First-principles data

With r2SCAN meta-GGA, we obtain for a (010)-oriented surface of MgCdO2 (magnesium cadmium oxide) in #59 (film 4.5 angstroms in thickness) a surface energy per unit area of 0.81 J m⁻².
With DFT (PBEsol), we obtain for Nb3Ti5C8 (niobium titanium carbide) in #160 a formation energy from the elements of -0.83 eV atom⁻¹.
Calculations on Se_S (site 2 of 6) in Pb3Cd5S6Te2 in #8 (sublattice concentration 1/12) with HSE06 hybrid DFT yield a theoretical largest energy gap near the Fermi level of 1.647 eV and a theoretical energy gap between occupied and unoccupied states of 1.647 eV.
With r2SCAN meta-GGA, we obtain for Rb3TiCl6 (rubidium titanium chloride) in #148 a magnetization M of 0.10 Bohr magnetons per atom.
With r2SCAN+D3(BJ), we obtain for Pt5S3Se5Te2 in #156 a formation energy from the elements of -0.42 eV atom⁻¹.
With DFT (PBEsol), we obtain for a (010)-oriented surface of InAl2AsSb2 in #44 (film 12.9 angstroms in thickness) an EA of 4.26 eV.
With HSE12, we obtain for Ru2O5 in C2/c an electronic DOS in a window of about ±0.4 eV centered on the Fermi energy of 0.318 states/eV per atom.
With r2SCAN meta-GGA, we obtain for a neutral Ge vacancy (next to 2 Ge, 1 Mo and 5 Pt) in MoPt2SiGe2 in Pmc21 (24-atom cell) an electronic DOS in a window of about ±0.4 eV centered on the Fermi energy of 0.304 states/eV per atom.
With BLYP, we obtain for the (001) surface of RbO4I in I41/a (6.5 Å film) (remark: doubtful: it includes the strain energy of another functional's geometry) a surface energy per unit area of 0.07 J m⁻².
With HSE03, we obtain for Nb5C2 in P-1 an electronic DOS in a window of about ±0.4 eV centered on the Fermi energy of 0.499 states/eV per atom.
With r2SCAN meta-GGA, we obtain for a neutral Cd vacancy (next to 4 Se) in Cd2HgSeTe2 in P3m1 (36-atom cell) an average outward displacement of the defect's nearest neighbors of -0.011 Å and a greatest distance moved by any host atom of 0.199 Å.
Calculations on the (001) surface of ZrS2 in Fd-3m (12.9 Å film) with rev-vdW-DF2 yield a theoretical Eg (direct) of 0.548 eV.
With DFT (PBEsol), we obtain for Hf2Pt2InSb (hafnium platinum indium antimonide) in #122 a B0 of 152 GPa.
With DFT (PBEsol), we obtain for Ho2O3 in P-3m1 (remark: not the ground state) a magnetization M of 1.60 Bohr magnetons per atom.
Calculations on Na_Li (9-fold site) in LiP (lithium phosphide) in #14 (sublattice concentration 1/32) with HSE06 hybrid DFT yield a substitution energy of 0.61 eV.
Calculations on Ag_Au (14-fold site) in Mg4Au3As (magnesium gold arsenide) in #166 (sublattice concentration 1/12) with r2SCAN+SOC yield an electronic DOS in a window of about ±0.4 eV centered on the Fermi energy of 0.264 states/eV per atom.
Calculations on a (10-10)-oriented surface of Ta-Ru-Co compound TaRuCo in #194 (film 10.9 angstroms in thickness) with r2SCAN meta-GGA yield an electronic DOS in a window of about ±0.2 eV centered on the Fermi energy of 0.502 states/eV per atom, a spin polarization near the Fermi level of -15.39 % and a maximum atom-resolved spin moment of 1.436 μ_B.
Calculations on the Mn-Ru-Co-Sn compound MnRuCoSn in #216 with MACE-MPA-0 (machine-learned potential) yield a formation energy from the elements of -0.08 eV atom⁻¹.
Calculations on a (100) film of BaIn3Bi (about 7 Å thick, with Ga for the outermost In) with DFT (PBEsol) yield a mean nearest-neighbor separation of 2.926 Å, a geometric thickness (center to center of the outermost atoms) of 5.257 Å and a first-neighbor distance from a substitutional site to the film's host atoms of 2.855 Å.
With r2SCAN+rVV10, we obtain for a (11-20)-oriented surface of Ti2Cr2C3N in #166 (film 7.3 angstroms in thickness) a work function φ of 4.34 eV.
With r2SCAN+D3(BJ), we obtain for a (010)-oriented surface of Cs2CaClI3 in #71 (film 15.1 angstroms in thickness) an EA of 1.35 eV.
Calculations on a (100)-oriented surface of ScZrS (scandium zirconium sulfide) in #129 (film 3.6 angstroms in thickness) with r2SCAN meta-GGA yield an electronic DOS in a window of about ±0.2 eV centered on the Fermi energy of 0.843 states/eV per atom.
With BLYP, we obtain for a (100)-oriented surface of Ca-Cu-Zn compound CaCu2Zn2 in #139 (film 8.2 angstroms in thickness) a work function φ of 2.67 eV.
Calculations on full-Heusler MnCo2Sn with r2SCAN-L yield a magnetization M of 1.26 Bohr magnetons per atom. Experiment gives MnCo2Sn (Fm-3m) a saturation moment per atom of 1.27 μB.